Simulation summary

At the r²SCAN level, SrRh4P2 (P42/mnm) shows a reflectance at 450 nm of 59 %, a reflectance at 550 nm of 63 %, a reflectance at 633 nm of 64 % and a reflectance at 650 nm of 64 %.

At the r²SCAN level, Sr$_2$In$_5$Al$_3$ (P-4m2) shows a reflectance at 450 nm of 69 %, a reflectance at 550 nm of 59 %, a reflectance at 633 nm of 61 % and a reflectance at 650 nm of 61 %.

According to r²SCAN, La2CuAl6Si4 (R-3m) has a reflectance at 450 nm of 49 %, a reflectance at 550 nm of 48 %, a reflectance at 633 nm of 48 % and a reflectance at 650 nm of 49 %.

At the r²SCAN level, HfPtSi (Pnma) shows a reflectance at 450 nm of 47 %, a reflectance at 550 nm of 52 %, a reflectance at 633 nm of 53 % and a reflectance at 650 nm of 52 %.

At the r²SCAN level, ScZrRh$_6$ (P6$_3$/mmc) shows a reflectance at 450 nm of 52 %, a reflectance at 550 nm of 57 %, a reflectance at 633 nm of 65 % and a reflectance at 650 nm of 66 %.

At the r2SCAN+rVV10 level, Sr3Pd2Bi3 (Cmcm) shows a reflectance at 450 nm of 43 %, a reflectance at 550 nm of 39 %, a reflectance at 633 nm of 41 % and a reflectance at 650 nm of 42 %.

According to r²SCAN, YMgZn$_2$Ga$_2$ (P-3m1) has a reflectance at 450 nm of 60 %, a reflectance at 550 nm of 56 %, a reflectance at 633 nm of 53 % and a reflectance at 650 nm of 53 %.

At the r²SCAN level, Ca2Pd6B (P4/mmm) shows a reflectance at 450 nm of 53 %, a reflectance at 550 nm of 54 %, a reflectance at 633 nm of 55 % and a reflectance at 650 nm of 56 %.

According to r²SCAN, Y$_6$SbP$_2$S$_3$ (C2/m) has a reflectance at 450 nm of 27 %, a reflectance at 550 nm of 19 %, a reflectance at 633 nm of 14 % and a reflectance at 650 nm of 13 %.

At the r²SCAN level, YCo3Ga2 (P6/mmm) shows a reflectance at 450 nm of 51 %, a reflectance at 550 nm of 55 %, a reflectance at 633 nm of 53 % and a reflectance at 650 nm of 54 %.

According to r²SCAN, FeNi$_6$As (P4/mmm) has a reflectance at 450 nm of 63 %, a reflectance at 550 nm of 66 %, a reflectance at 633 nm of 69 % and a reflectance at 650 nm of 69 %.

According to r²SCAN, CsPb2F7 (Cmmm) has a reflectance at 450 nm of 4 %, a reflectance at 550 nm of 2 %, a reflectance at 633 nm of 20 % and a reflectance at 650 nm of 24 %.

According to r²SCAN, YIr$_2$In$_5$ (Immm) has a reflectance at 450 nm of 52 %, a reflectance at 550 nm of 51 %, a reflectance at 633 nm of 50 % and a reflectance at 650 nm of 50 %.

According to r²SCAN, MgZrNi$_2$ (P4/mmm) has a reflectance at 450 nm of 45 %, a reflectance at 550 nm of 44 %, a reflectance at 633 nm of 45 % and a reflectance at 650 nm of 47 %.

According to r²SCAN, CaRuAl$_{11}$ (C2/m) has a reflectance at 450 nm of 69 %, a reflectance at 550 nm of 69 %, a reflectance at 633 nm of 70 % and a reflectance at 650 nm of 70 %.

According to r²SCAN, SrMgRh$_2$Ga$_2$ (P-3m1) has a reflectance at 450 nm of 47 %, a reflectance at 550 nm of 59 %, a reflectance at 633 nm of 60 % and a reflectance at 650 nm of 57 %.

At the r²SCAN level, BaIr$_4$Ge$_6$ (I-42m) shows a reflectance at 450 nm of 48 %, a reflectance at 550 nm of 46 %, a reflectance at 633 nm of 48 % and a reflectance at 650 nm of 48 %.

According to r²SCAN, Ba$_3$RhC$_4$ (C2/m) has a reflectance at 450 nm of 31 %, a reflectance at 550 nm of 35 %, a reflectance at 633 nm of 35 % and a reflectance at 650 nm of 34 %.

At the r²SCAN level, Pd$_6$SbAs$_2$ (C2/m) shows a reflectance at 450 nm of 54 %, a reflectance at 550 nm of 59 %, a reflectance at 633 nm of 62 % and a reflectance at 650 nm of 62 %.

According to r²SCAN, MgIr$_2$Si$_2$ (P4/nmm) has a reflectance at 450 nm of 56 %, a reflectance at 550 nm of 54 %, a reflectance at 633 nm of 57 % and a reflectance at 650 nm of 57 %.

At the r²SCAN level, Pt$_2$Ge (P4/nmm) shows a reflectance at 450 nm of 48 %, a reflectance at 550 nm of 52 %, a reflectance at 633 nm of 55 % and a reflectance at 650 nm of 56 %.

According to r²SCAN, TiSnS$_2$ (R-3m) has a reflectance at 450 nm of 45 %, a reflectance at 550 nm of 55 %, a reflectance at 633 nm of 54 % and a reflectance at 650 nm of 53 %.

According to r²SCAN, Ba$_2$Pd$_4$In$_3$Ga (P-4m2) has a reflectance at 450 nm of 43 %, a reflectance at 550 nm of 67 %, a reflectance at 633 nm of 69 % and a reflectance at 650 nm of 68 %.

According to r²SCAN, MoNi$_6$Zn (P4/mmm) has a reflectance at 450 nm of 67 %, a reflectance at 550 nm of 68 %, a reflectance at 633 nm of 68 % and a reflectance at 650 nm of 69 %.